Computed values

| compound | case | theory | remark | result |
|---|---|---|---|---|
| Cu(CH3N(CH3)CH2C(CH3)O)* → Cu* + CH3N(CH3)CH2C(CH3)O* on the Al/Cu-terminated θ-CuAl2(101) surface | - | optB88-vdW//rev-vdW-DF2 | the same calculation in rev-vdW-DF2 missed its lab check; the saddle has no imaginary mode on a rigid slab; the barrier may be too low, as DFT didn't follow the whole path; an earlier saddle may be higher | energy barrier for the surface reaction from the adsorbed initial state 0.49 eV |
| CHC* → C2* + H* over the clean Al-terminated D023-ZrAl3(110) surface | - | optB88-vdW//rev-vdW-DF2 | the same calculation in rev-vdW-DF2 missed its lab check | energy barrier for the surface reaction from the adsorbed initial state 0.86 eV |
| reaction Hf(cyclo[CCHCHCHCH])(NH)* → Hf(cyclo[CCHCHCHCH])* + NH* on Hf/N-terminated HfN(100) | - | r2SCAN+rVV10//rev-vdW-DF2 | the same calculation in rev-vdW-DF2 missed its lab check | energy barrier for the surface reaction from the adsorbed initial state 2.25 eV |
| the reaction CH3C(CH2)CH3* → CH3C(CH2)CH2* + H* on Al/Ru-terminated RuAl(110) | - | r2SCAN+rVV10//rev-vdW-DF2 | the same calculation in rev-vdW-DF2 missed its lab check; the slab's lower magnetic state isn't used | energy barrier for the surface reaction from the adsorbed initial state 0.32 eV; transition-state energy relative to the gas-phase reactant -1.14 eV |
| H transfer from adsorbed CH3CN to the Ni/Si-terminated NiSi(010) surface (unit cell with b < a < c) to give CH2CN* and H* | - | optB88-vdW//rev-vdW-DF2 | the same calculation in rev-vdW-DF2 missed its lab check | energy barrier for the surface reaction from the adsorbed initial state 1.18 eV; transition-state energy relative to the gas-phase reactant -0.55 eV |
| splitting of surface-bound SiH2CH3 into surface-bound SiHCH3 and one hydrogen adatom on the molybdenum/silicon-terminated (110) face of tetragonal MoSi2 | - | RPBE//rev-vdW-DF2 | - | energy barrier for the surface reaction from the adsorbed initial state 0.29 eV |
| reaction Rh(C2H4)2(acac)* → Rh(CH3C(O)CHC(CH2)O)(C2H4)2* + H* on Rh(211) precovered with 7.9 NH per nm² | 1.78 nm² cell, acac: acetylacetonate | optB88-vdW//rev-vdW-DF2 | the same calculation in rev-vdW-DF2 missed its lab check on clean surfaces' barriers | energy barrier for the surface reaction from the adsorbed initial state 1.30 eV; transition-state energy relative to the gas-phase reactant -0.15 eV |
| hydrogen abstraction by the Si-terminated CoSi2(111) surface (SiH3N(C(CH3)(NCH(CH3)2))(CH(CH3)2)* → SiH2N(C(CH3)(NCH(CH3)2))(CH(CH3)2)* + H*) | - | rev-vdW-DF2 | this method missed its lab check; a lower, chelated state may have been missed | energy barrier for the surface reaction from the adsorbed initial state 0.46 eV |
| IrCl3* → IrCl2* + Cl* on Ir(111) precovered with 21.3 B/nm² | surface cell area 1.03 nm² | optB88-vdW//rev-vdW-DF2 | the same calculation in rev-vdW-DF2 missed its lab check on clean surfaces' barriers; the surface itself rearranges; it may split as it lands; the barrier may be too high, as the path starts above the reactants' lowest state; the saddle has no imaginary mode on a rigid slab; the search may have missed a lower arrangement of the layer | energy barrier for the surface reaction from the adsorbed initial state 0.27 eV |
| CH3OH* → CH3* + OH* over Mo(110) precovered with acetylacetonate at 2.3 nm⁻² | 1.75 nm² cell, acac: acetylacetonate | rev-vdW-DF2 | this method missed its lab check on clean surfaces' barriers; the layer has a lower arrangement that the search missed; the barrier may be too low, as DFT didn't follow the whole path | energy barrier for the surface reaction from the adsorbed initial state 1.18 eV; transition-state energy relative to the gas-phase reactant 0.33 eV |
| decomposition of chemisorbed or physisorbed SiCl2F2 to surface-bound SiClF2 and Cl on Si/Ti-terminated Ti5Si3(0001) | - | rev-vdW-DF2 | this method missed its lab check; the program warned about an electronic state; the barrier may be too low, as DFT didn't follow the whole path; it probably has a faster way to split | energy barrier for the surface reaction from the adsorbed initial state 0.29 eV; transition-state energy relative to the gas-phase reactant -1.88 eV |
| the reaction MoO* → Mo* + O* on Si-terminated Mo3Si(110) precovered with 14.8 Si per nm² | 1.35 nm² cell | RPBE//rev-vdW-DF2 | the surface itself rearranges; an adsorbed state may be short-lived; the layer has a lower arrangement that the search missed; the barrier may be too high, as the path starts above the reactants' lowest state; the saddle has no imaginary mode on a rigid slab; a lower path, on which other bonds change too, may exist | energy barrier for the surface reaction from the adsorbed initial state 0.71 eV |
| reaction Si3H8* → SiH3SiH2* + SiH3* on Si-terminated IrSi(011) (axes b < a < c) precovered with 4.4 PF3 per nm² | surface cell area 1.57 nm² | RPBE//rev-vdW-DF2 | further bonds break past the saddle; the reactant is unbound in this method, so this means little | energy barrier for the surface reaction from the adsorbed initial state 3.09 eV |
| the reaction Al(CH3CH(CH2)CH3)Cl2* → AlCl2* + CH3CH(CH2)CH3* on Al-terminated Ni2Al3(10-11) | - | r2SCAN+rVV10//rev-vdW-DF2 | the same calculation in rev-vdW-DF2 missed its lab check | energy barrier for the surface reaction from the adsorbed initial state 1.00 eV; transition-state energy relative to the gas-phase reactant -1.60 eV |
| loss of SiH3 from adsorbed Si3H8, giving SiH3SiH2* and SiH3*, on Si-terminated NiSi2(111) already carrying 7.8 CO per nm² | surface cell area 1.15 nm² | optB88-vdW//rev-vdW-DF2 | the same calculation in rev-vdW-DF2 missed its lab check on clean surfaces' barriers; the surface itself rearranges; the layer rearranges into a lower form than its reference; an adsorbed state may be short-lived; the layer has a lower arrangement that the search missed; counts from the reactant's rearranged layer; the top may be too high, as its layer is in a higher form than the reactant's; the layer is metastable; only an estimate, as no saddle converged | energy barrier for the surface reaction from the adsorbed initial state 1.64 eV |
| the reaction Ti(N(CH3)2)2Cl2* → Ti(N(CH3)2)2Cl* + Cl* on Al-terminated γ-TiAl(110) precovered with 6.6 H per nm² | 1.37 nm² cell | rev-vdW-DF2 | this method missed its lab check on clean surfaces' barriers; the layer rearranges into a lower form than its reference; counts from the reactant's rearranged layer | energy barrier for the surface reaction from the adsorbed initial state 0.57 eV |
| the reaction Ti(cyclo[CCHCHCHCHCH])(C6H6)* → Ti(C6H6)* + cyclo[CCHCHCHCHCH]* on Si-terminated TiSi(210) (axes b < c < a) | - | rev-vdW-DF2 | this method missed its lab check; an adsorbate's ring lies on the surface, and has nearly left its metal; the saddle has no imaginary mode on a rigid slab | energy barrier for the surface reaction from the adsorbed initial state 0.35 eV |
| CH3OH(a) → CH3(a) + OH(a) on Ru(10-15) precovered with 8.9 × 10¹⁴ CO/cm² | surface cell area 1.35 nm² | RPBE//rev-vdW-DF2 | the layer rearranges into a higher form than its reference, and a lower one may exist; the search may have missed a lower arrangement of the layer; the reactant is unbound in this method, so this means little | energy barrier for the surface reaction from the adsorbed initial state 1.62 eV |
| the reaction SiH3CH3* → CH3* + SiH3* on Co/Si-terminated CoSi(100) precovered with 3.4 CO per nm² | 1.17 nm² cell | r2SCAN+rVV10//rev-vdW-DF2 | the same calculation in rev-vdW-DF2 missed its lab check on clean surfaces' barriers; the slab's lower magnetic state isn't used | energy barrier for the surface reaction from the adsorbed initial state 1.21 eV; activation barrier for the back reaction starting from separately adsorbed products 1.44 eV; transition-state energy relative to the gas-phase reactant -0.48 eV |
| surface reaction WOF4_ad → WF4_ad + O_ad on Si-terminated WSi2(112) (tetragonal phase) in the presence of 18.5 coadsorbed W per nm² | surface cell area 1.24 nm² | rev-vdW-DF2 | this method missed its lab check on clean surfaces' barriers; an adsorbed state may be short-lived; it may split as it lands; the barrier may be too high, as the path starts above the reactants' lowest state; the surface itself rearranges; the layer is metastable; further bonds break past the saddle | energy barrier for the surface reaction from the adsorbed initial state 0.88 eV |
| the reaction ScCp3* → ScCp2* + (Cp)* on Al/Sc-terminated Al3Sc(111) precovered with 10.3 Sc per nm² | 2.03 nm² cell | optB88-vdW//rev-vdW-DF2 | the same calculation in rev-vdW-DF2 missed its lab check on clean surfaces' barriers; an adsorbed state may be short-lived; it may split as it lands; the program warned about an electronic state; only an estimate, as no saddle converged | energy barrier for the surface reaction from the adsorbed initial state 0.39 eV |
| reaction Hf(CH3O)(MeCp)2(CH3)* → Hf(CH3O)(MeCp)2* + CH3* on Si-terminated HfSi(210) (axes b < c < a) | - | optB88-vdW//rev-vdW-DF2 | the same calculation in rev-vdW-DF2 missed its lab check | energy barrier for the surface reaction from the adsorbed initial state 0.63 eV; transition-state energy relative to the gas-phase reactant -1.42 eV |
| reaction Al(N(CH3)2)2(Me-amd)* → Al(N(CH3)2)2* + Me-amd* on Al-terminated NiAl(100) | Me-amd: N,N'-dimethylacetamidinate | r2SCAN+rVV10//rev-vdW-DF2 | the same calculation in rev-vdW-DF2 missed its lab check; the barrier may be far too high, as the path may not begin at the reactant's lowest pose | energy barrier for the surface reaction from the adsorbed initial state 0.82 eV; transition-state energy relative to the gas-phase reactant -3.55 eV |
| surface reaction Ni(CH2CHCH2)2* → Ni(CH2CHCH2)(CH2CHCH)* + H* on the (100) face of δ-Ni2Si (lattice axes ordered b < a < c) with Ni termination and 22.9 preadsorbed Ni per nm² | surface cell area 1.05 nm² | r2SCAN+rVV10//rev-vdW-DF2 | the same calculation in rev-vdW-DF2 missed its lab check on clean surfaces' barriers; may include the slab's own magnetism; close to its periodic image, so may depend on the cell's size; an adsorbed state may be short-lived; the program warned about an electronic state | energy barrier for the surface reaction from the adsorbed initial state 0.42 eV |
| the reaction [CH3][N]1[Si]2[N]([CH3])[C]12[CH3]* → cyclo[C(CH3)(NCH3)N(CH3)Si]* on Co(0001) | - | r2SCAN+rVV10//rev-vdW-DF2 | the same calculation in rev-vdW-DF2 missed its lab check; further bonds break past the saddle; the top lies below the separated reactants or products | energy barrier for the surface reaction from the adsorbed initial state 0.55 eV |
| TaF5* → TaF4* + F* on Al-terminated Al3Ta(110) with 17.2 Al/nm² preadsorbed | surface cell area 1.4 nm² | optB88-vdW//rev-vdW-DF2 | the same calculation in rev-vdW-DF2 missed its lab check on clean surfaces' barriers | energy barrier for the surface reaction from the adsorbed initial state 0.23 eV; transition-state energy relative to the gas-phase reactant -0.78 eV; ETS(covered) − ETS(clean), both relative to the gas phase 1.45 eV |